Simulation summary

Calculations on the V_Ca× defect in Rb2CaZn2Se4 (C2/m, monoclinic) (36 atoms/cell) with r²SCAN yield a mean radial displacement of the defect's first coordination shell (positive outward) of -0.036 Å and a maximum change in position of a host atom of 0.128 Å.
With r²SCAN, we obtain for the V_F× defect (site 3 of 3) in a sheet of Sn2HfF8 (33 atoms/cell) a total magnetic moment per cell of 1 μB and a maximum local spin moment of 0.119 μB.
Calculations on the C_i× defect in Sc2SeS (R3m, rhombohedral) (52-atom cell, μi = μi(pure element)) with r2SCAN+D3(BJ) yield a formation energy of 3.0 eV.
Calculations on MgScZr2(110) (P4mm, tetragonal) (6.7 Å slab) with GGA-PBEsol yield a calculated electronic band gap of 0.0 eV.
Calculations on the C_i× defect in NiCu6Zn (P4/mmm, tetragonal) (32 atoms/cell) with AM05 yield a DOS within ~0.4 eV of EF of 0.343 states/eV per atom.
Calculations on a neutral He interstitial in WCr4Al (F-43m) (24-atom cell) with r²SCAN yield a DOS within ~0.4 eV of EF of 0.631 states/eV per atom.
Calculations on Te substituting for P (next to 1 Si) in ZrSiP2 (P1) (1 in 14) with r2SCAN+SOC yield a DOS within ~0.4 eV of EF of 0.216 states/eV per atom.
With r2SCAN+SOC, we obtain for Ba2Pd4Zn3Ga (P-4m2, tetragonal) a DOS within ~0.4 eV of EF of 0.423 states/eV per atom.
Calculations on Bi substituting for Sb (site 1 of 3) in Al2AsSb (Cm) (1 in 8) with TM (remark: doubtful: it includes the strain energy of another functional's geometry) yield a ΔE_sub of 0.5 eV.
Calculations on an atomically thin sheet of FePb2C6N6 (P-3, trigonal) (2-layer slab) with r²SCAN yield an IP of 4.5 eV.
Calculations on TiMnPtAl (F-43m) with r2SCAN+rVV10 yield an average volume per atom of 13 Å3/atom.
With HSE, we obtain for CaRu2Ga5 (C2/m) a calculated electronic band gap of 0.0 eV.
Calculations on the (0001) surface of VCo2Ni (R-3m) (12.0 Å film) with PBEsol+DMFT yield a largest long-lived d-shell local moment in the paramagnetic state of 0.473 μB, a largest instantaneous d-shell moment m_inst of 2.002 μB and a quasi-particle mass in units of the bare band mass of 1.672.
Calculations on FeN4(110) (P-1, triclinic) (7.1 Å slab) with HSEsol yield a maximum local spin moment of 2.986 μB.
With SOGGA11, we obtain for the Pt_Ni defect in Ni3Si (P6_3/mmc, hexagonal) (1-in-18 replacement) (remark: doubtful: it includes the strain energy of another functional's geometry) a ΔE_sub of -0.3 eV.
Calculations on the (001) surface of AgZn4 (C2/m) (11.6 Å film) with HSE yield a calculated electronic band gap of 0.0 eV.